Calculated properties

Formula & Symmetry & Method & Average volume per atom [Å^3/atom] \\
\hline
Cs$_{3}$PSe$_{3}$ & R3m & r2SCAN & 37.9 \\
Cu3Ag3Al2 & Pmm2 & r2SCAN & 14.4 \\
ordered Mg$_{0.25}$Hg$_{0.75}$S & P$\bar{4}$m2 & PET-MAD-S 1.6 (machine-learned potential) & 25.2 \\
ordered Hf$_{0.75}$Ti$_{0.25}$WAs$_{2}$ & Cm & r2SCAN & 17.7 \\